DFT results

DFT (LDA) predicts that Al4ZnPd [I422] (-1.2% isotropic strain within the (100) plane) has a DOS within ~0.2 eV of EF of 0.357 states/eV per atom.
DFT-PBEsol gives Nb2LiRbO6 [R32] (in the KLiNb2O6 lattice) a directionally averaged hole effective mass (harmonic mean) of 1.880 m_e.
TPSS gives Al4GaP5 [R3m] a calculated minimum vertical band gap of 2.355 eV.
DFT-PBEsol gives Mo6SnS8 [R-3] (remark: doubtful) a DOS within ~0.4 eV of EF of 0.471 states/eV per atom.
DFT-PBE gives SiGe [Cm] (+0.8% biaxial strain in the (010) plane) an energy relative to the unstrained structure of 1.517 meV per atom and an average in-plane stress (tensile positive) of 1.359 GPa.
GLLB-SC gives arsenolite (As2O3) [Fd-3m] an electron effective mass m* of 1.57 m_e.
PBE+D3(BJ) gives In4Ag3 [I4/mmm] ((001) plane strained biaxially by +3%, remaining dimensions unchanged) a DOS within ~0.2 eV of EF of 0.332 states/eV per atom.
WC predicts that tantalum phosphide [I4_1md] has a heat of formation of -1.01 eV/atom.